With r²SCAN+D3(BJ), we obtain for Zn3AsBr3 (Pm) an E<sub>form</sub> of -0.84 eV/atom.
Calculations on ScCuCoGa (F-43m, no. 216) with PBEsol yield a Debye temperature Θ<sub>D</sub> from the average sound velocity of 361.2 K.
With BEEF-vdW, we obtain for AlNbO<sub>4</sub> (F-43m, no. 216) (remark: doubtful) a harmonic mean of the directional hole effective masses of 2.319 m_e.
With PBEsol, we obtain for KNa<sub>2</sub>SbSe<sub>3</sub>S (Cm, no. 8) a compression modulus of 17 GPa.